First-principles data

HSE06 with spin-orbit coupling where it matters, over all directions gives Bi2O5Te (P1) (carriers: electrons) a mean electron effective mass of 0.86 m_e.